{"formula": "Al(CH3)I2 adsorbed on Al/Sc-terminated Al3Sc(111)", "xc": "rev-vdW-DF2", "remark": "this method missed its lab check on binding energies", "harmonic free energy of adsorption at 10 Pa and 200 °C [eV]": -0.87, "harmonic free energy of adsorption at 10 Pa and 300 °C [eV]": -0.60, "harmonic free energy of adsorption at 10 Pa and 400 °C [eV]": -0.34}
{"formula": "PF3 on CsCl-type RuSi(110) terminated by both Ru and Si", "xc": "RPBE//rev-vdW-DF2", "remark": "the same calculation in rev-vdW-DF2 missed its lab check on binding energies", "harmonic free energy of adsorption at 10 Pa and 200 °C [eV]": 0.31, "harmonic free energy of adsorption at 10 Pa and 300 °C [eV]": 0.56, "harmonic free energy of adsorption at 10 Pa and 400 °C [eV]": 0.80}
{"formula": "HF on the silicon-terminated PtSi(011) surface, Miller index referred to axes b < a < c", "xc": "r²SCAN+rVV10//rev-vdW-DF2", "remark": "the same calculation in rev-vdW-DF2 missed its lab check on binding energies", "harmonic free energy of adsorption at 10 Pa and 200 °C [eV]": 0.67, "harmonic free energy of adsorption at 10 Pa and 300 °C [eV]": 0.85, "harmonic free energy of adsorption at 10 Pa and 400 °C [eV]": 1.04}
{"formula": "CoCp2 adsorbed on Al/Co-terminated CoAl(110)", "xc": "rev-vdW-DF2", "remark": "this method missed its lab check on binding energies; the program warned about an electronic state", "harmonic free energy of adsorption at 10 Pa and 200 °C [eV]": 0.04, "harmonic free energy of adsorption at 10 Pa and 300 °C [eV]": 0.34, "harmonic free energy of adsorption at 10 Pa and 400 °C [eV]": 0.63}
{"formula": "SiHI3 on Si-terminated h-MoSi2(10-11)", "xc": "rev-vdW-DF2", "remark": "this method missed its lab check on binding energies", "harmonic free energy of adsorption at 10 Pa and 200 °C [eV]": 0.65, "harmonic free energy of adsorption at 10 Pa and 300 °C [eV]": 0.92, "harmonic free energy of adsorption at 10 Pa and 400 °C [eV]": 1.18}
{"formula": "CHCCHCCCHCHO adsorbate on Ru(10-11)", "xc": "r²SCAN+rVV10//rev-vdW-DF2", "remark": "the same calculation in rev-vdW-DF2 missed its lab check on binding energies", "harmonic free energy of adsorption at 10 Pa and 200 °C [eV]": -6.81, "harmonic free energy of adsorption at 10 Pa and 300 °C [eV]": -6.45, "harmonic free energy of adsorption at 10 Pa and 400 °C [eV]": -6.09}
{"formula": "SiH3N(CH3)2 adsorbate on W(110)", "xc": "optB88-vdW//rev-vdW-DF2", "remark": "the same calculation in rev-vdW-DF2 missed its lab check on binding energies", "harmonic free energy of adsorption at 10 Pa and 200 °C [eV]": -1.65, "harmonic free energy of adsorption at 10 Pa and 300 °C [eV]": -1.35, "harmonic free energy of adsorption at 10 Pa and 400 °C [eV]": -1.05}
{"formula": "Co(Me-amd)2 adsorbed on Co/Si-terminated CoSi(100)", "case": "Me-amd: N,N'-dimethylacetamidinate", "xc": "rev-vdW-DF2", "remark": "this method missed its lab check on binding energies", "harmonic free energy of adsorption at 10 Pa and 200 °C [eV]": -2.88, "harmonic free energy of adsorption at 10 Pa and 300 °C [eV]": -2.49, "harmonic free energy of adsorption at 10 Pa and 400 °C [eV]": -2.09}